r2SCAN meta-GGA run on orthorhombic BaMg₂SeS₂ (Immm), uniaxial [001] strain of -1.5% finished: strain energy E_s = 1.516 meV/atom, uniaxial stress (tension positive) = -1.353 GPa
DFT (PBEsol) run on hexagonal RbY₂InS₄ (P6̄m2), (112̄0)-plane biaxial strain: +2%, cell clamped out of plane finished: strain energy E_s = 6.897 meV/atom, half-trace of the in-plane stress tensor (compression negative) = 2.077 GPa
HSE06 hybrid DFT run on rhombohedral In₃Al₂N₂P₃ (R3m), uniaxial [11̄00] strain of +2.4% finished: strain energy E_s = 4.292 meV/atom, uniaxial stress (tension positive) = 3.050 GPa
DFT (PBEsol) run on rhombohedral Ga₂PSb (R3m), biaxially strained by -2.4% in the (0001) plane finished: strain energy E_s = 12.97 meV/atom, half-trace of the in-plane stress tensor (compression negative) = -3.722 GPa
N12 run on trigonal B₂NP (P3m1), biaxially strained by +1% in the (101̄0) plane finished: strain energy E_s = 2.879 meV/atom, half-trace of the in-plane stress tensor (compression negative) = 5.673 GPa
PET-OMAD-S (machine-learned potential) run on monoclinic Ti₁₀CdIn (C2/m), uniaxial [100] strain of -1% (remark: doubtful: it relaxed to a cell whose proportions differ from the given one's by over 8%) finished: strain energy E_s = 0.125 meV/atom, uniaxial stress (tension positive) = -0.309 GPa
SOGGA11 run on orthorhombic B₃N₂P (Imm2), (100)-plane biaxial strain: +3.6%, cell clamped out of plane finished: strain energy E_s = 43.48 meV/atom, half-trace of the in-plane stress tensor (compression negative) = 24.16 GPa
DFT (PBEsol) run on HfSiO4 (I41/amd), +1.5% shear strain between [110] and [001] finished: strain energy E_s = 0.845 meV/atom, shear stress σ_s = 1.682 GPa